Simulation summary

compound; space group; case; theory; remark; result
Mg40CdZn7N32; Imm2; -; r2SCANh; -; net spin moment 0.00 μB/atom
CuGeAsTe; Pca21; -; r2SCAN+rVV10; -; "mass density 5.85 g/cc; decomposition energy ΔEd (compound minus competing phases) 26 meV/atom; E_coh 3.49 eV per atom"
RhIr7; Fm-3m; -; r²SCAN; -; "shear modulus of elasticity 229 GPa; Young's modulus 569 GPa"
SmCuSb2; P4/nmm; -; r²SCAN; -; "equilibrium crystal shape (ECS) elongation 1; flatness of the equilibrium crystal habit 1.034; Wulff area ratio A_{hkl}/A_total for the dominant form 27 %; area-weighted mean surface energy from the Wulff construction 0.78 J/m^2; formation energy of a 5 nm nanoparticle -0.616 eV per atom; Wulff crystal sphericity 0.96"
Er2Rh3Ga5; Ibam; (010) surface; r²SCAN; -; specific surface energy 1.50 J/m^2
calcium metagermanate (CaGeO3); C2/c; -; HSE; -; net spin moment 0.00 μB/atom
Tb4P3S; I4/mmm; -; r2SCAN+rVV10; 4f moments left out; net spin moment 0.00 μB/atom
Ag2AlBSe4; I-4; -; r²SCAN; -; B0 68 GPa
AuPO4; C2/c; -; a search for surface states (r2SCAN); -; "calculated extent of unoccupied surface states into the band gap 0.14 eV; calculated in-gap extent of occupied surface states above the bulk VBM 0.08 eV; calculated total extent of surface states into the band gap 0.22 eV"
Zn2VO4; Imma; -; HSE; -; "maximum magnetic moment on an individual atom 0.78 μ_B; magnetisation μ0M 0.00 T; FM stabilisation energy against the most favourable competing order -7 meV per magnetic atom"
BiSc3Te2; Cmcm; -; GGA-PBEsol; -; net spin moment 0.00 μB/atom
LiPN2; I-42d; (101) surface; r²SCAN; may be polar; specific surface energy 2.41 J/m^2